Simulation summary

When Cs₂BiReO₆ in #8 is calculated with r2SCAN, the mass per unit volume is 5.34 g/cm3, the decomposition energy (negative if stable) is 166 meV per atom and the cohesive energy per atom is 4.49 eV/atom. We ran r2SCAN on Cs₂Li₃MgAs₂ in #156 and found that its mass per unit volume is 3.03 g/cm3, its decomposition energy (negative if stable) is 47 meV per atom and its total density of states (TDOS) at EF is 0.23 per eV per atom. When Mg₂RhSb in #216 is calculated with r2SCAN, the mass per unit volume is 6.35 g/cm3, the cohesive energy per atom is 3.13 eV/atom and the total density of states (TDOS) at EF is 0.199 per eV per atom. When InHSeS in #36 is calculated with r2SCAN+rVV10, the mass per unit volume is 4.47 g/cm3, the decomposition energy (negative if stable) is 4 meV per atom and the cohesive energy per atom is 3.19 eV/atom. We ran r2SCAN on BaAg₂Sb₂ in #129 and found that its mass per unit volume is 7.25 g/cm3, its decomposition energy (negative if stable) is -16 meV per atom, its cohesive energy per atom is 3.15 eV/atom and its total density of states (TDOS) at EF is 0.33 per eV per atom. We ran r2SCAN+rVV10 on Mg₂Pt₃ZnSn₃ in #119 and found that its mass per unit volume is 9.68 g/cm3, its decomposition energy (negative if stable) is 10 meV per atom, its cohesive energy per atom is 4.42 eV/atom and its total density of states (TDOS) at EF is 0.41 per eV per atom. We ran r2SCAN+rVV10 on ReGaSi in #129 and found that its mass per unit volume is 11.64 g/cm3, its decomposition energy (negative if stable) is -64 meV per atom and its cohesive energy per atom is 5.63 eV/atom. We ran r2SCAN on Li₃Cu₂Be in #123 and found that its mass per unit volume is 3.21 g/cm3, its decomposition energy (negative if stable) is 49 meV per atom, its cohesive energy per atom is 2.72 eV/atom and its total density of states (TDOS) at EF is 0.34 per eV per atom. We ran r2SCAN on chalcopyrite cadmium silicon arsenide and found that its mass per unit volume is 5.04 g/cm3, its decomposition energy (negative if stable) is -48 meV per atom and its cohesive energy per atom is 3.07 eV/atom. In the lab, it shows a density of 5.117 g/cm³ (chalcopyrite, X-ray). We ran r2SCAN on kesterite-type Ag₂ZnGeS₄ and found that its mass per unit volume is 4.66 g/cm3, its decomposition energy (negative if stable) is -19 meV per atom and its cohesive energy per atom is 3.35 eV/atom. When Ag2ZnGeS4 (tetragonal) is measured, the density is 4.6799 g/cm³ (calculated from X-ray cell). We ran r2SCAN on AgSbF₆ (silver hexafluoroantimonate) in #148 and found that its mass per unit volume is 4.51 g/cm3, its decomposition energy (negative if stable) is -51 meV per atom and its cohesive energy per atom is 3.56 eV/atom. In experiments on AgSbF6 (KSbF6 type, cubic, Ia-3), the density is 4.75 g/cm³ (pycnometry). When BeCO₃ (beryllium carbonate) in #40 is calculated with r2SCAN, the mass per unit volume is 2.22 g/cm3, the decomposition energy (negative if stable) is 14 meV per atom and the cohesive energy per atom is 6.03 eV/atom. We ran r2SCAN+rVV10 on NaPb₆Sn in #123 and found that its mass per unit volume is 9.84 g/cm3, its decomposition energy (negative if stable) is 19 meV per atom, its cohesive energy per atom is 2.96 eV/atom and its total density of states (TDOS) at EF is 0.44 per eV per atom. When NiHfS2 in P-3m1 is calculated with r2SCAN+rVV10, the mass per unit volume is 7.35 g/cm3, the decomposition energy (negative if stable) is 89 meV per atom and the cohesive energy per atom is 5.70 eV/atom. When TaSbO₄ in #15 is calculated with r2SCAN+D4, the mass per unit volume is 7.51 g/cm3 and the decomposition energy (negative if stable) is 7 meV per atom. Experimentally, TaSbO4 (stibiotantalite, Pna21) has a density of 7.53 g/cm³ (calculated from X-ray cell). When TlSr₂BiS₄ in #11 is calculated with r2SCAN+rVV10, the mass per unit volume is 5.51 g/cm3 and the cohesive energy per atom is 4.11 eV/atom. We ran r2SCAN on Ag₂GeS₃ in #36 and found that its mass per unit volume is 4.76 g/cm3, its decomposition energy (negative if stable) is 0 meV per atom and its cohesive energy per atom is 3.38 eV/atom. In experiments on Ag2GeS3 (Cmc21), the density is 4.828 g/cm³ (orthorhombic, calculated from lattice parameters, X-ray). We ran r2SCAN+rVV10 on CdSb2O6 in P-31m and found that its mass per unit volume is 6.57 g/cm3 and its cohesive energy per atom is 4.27 eV/atom. When NaNbN₂ in #194 is calculated with r2SCAN+rVV10, the mass per unit volume is 5.04 g/cm3 and the cohesive energy per atom is 5.40 eV/atom. We ran r2SCAN on CsAu3Ge in P4mm and found that its mass per unit volume is 10.49 g/cm3, its decomposition energy (negative if stable) is 51 meV per atom, its cohesive energy per atom is 3.17 eV/atom and its total density of states (TDOS) at EF is 0.15 per eV per atom. We ran LDA on NaHfSe₂ in #164 and found that its mass per unit volume is 7.12 g/cm3 and its total density of states (TDOS) at EF is 0.40 per eV per atom. We ran r2SCAN on NiSi₄P₃ in #59 (non-spin-polarized) and found that its mass per unit volume is 3.06 g/cm3, its cohesive energy per atom is 4.39 eV/atom and its total density of states (TDOS) at EF is 0.242 per eV per atom. We ran r2SCAN on Li₃La₃Sn₂S₈ in #160 and found that its mass per unit volume is 4.08 g/cm3 and its cohesive energy per atom is 4.59 eV/atom. We ran r2SCAN on Lu₃In in #221 and found that its mass per unit volume is 10.14 g/cm3, its decomposition energy (negative if stable) is 28 meV per atom, its cohesive energy per atom is 4.13 eV/atom and its total density of states (TDOS) at EF is 0.94 per eV per atom. When alpha-sodium metavanadate is calculated with r2SCAN, the mass per unit volume is 2.93 g/cm3, the decomposition energy (negative if stable) is -45 meV per atom and the cohesive energy per atom is 5.36 eV/atom. Experiment gives it a density of 2.91 g/cm³ (α, monoclinic, single crystal, directly measured). We ran r2SCAN+rVV10 on Tl₂Ag₂ThTe₄ in #12 and found that its mass per unit volume is 8.01 g/cm3, its decomposition energy (negative if stable) is 13 meV per atom and its cohesive energy per atom is 3.72 eV/atom. When Nb₂CuBe₃ in #166 is calculated with r2SCAN, the mass per unit volume is 6.36 g/cm3, the decomposition energy (negative if stable) is 35 meV per atom, the cohesive energy per atom is 4.86 eV/atom and the total density of states (TDOS) at EF is 0.66 per eV per atom. We ran vdW-DF3-opt2 on K₂CdI₂F₂ in #139 and found that its mass per unit volume is 4.35 g/cm3 and its decomposition energy (negative if stable) is 0 meV per atom. We ran r2SCAN+rVV10 on CsHgAs in #63 and found that its mass per unit volume is 5.97 g/cm3 and its cohesive energy per atom is 1.96 eV/atom. When NaAlO₂ (sodium aluminate) in #122 is calculated with r2SCAN, the mass per unit volume is 2.81 g/cm3, the decomposition energy (negative if stable) is 12 meV per atom and the cohesive energy per atom is 5.39 eV/atom. Experimentally, NaAlO2 (orthorhombic, Pna21) has a density of 2.754 g/cm³. When AuTe₂Cl in #63 is calculated with rev-vdW-DF2, the mass per unit volume is 7.41 g/cm3, the decomposition energy (negative if stable) is 40 meV per atom and the total density of states (TDOS) at EF is 0.04 per eV per atom. We ran r2SCAN on LiZnGa in #187 and found that its mass per unit volume is 5.05 g/cm3, its decomposition energy (negative if stable) is 24 meV per atom, its cohesive energy per atom is 2.20 eV/atom and its total density of states (TDOS) at EF is 0.23 per eV per atom.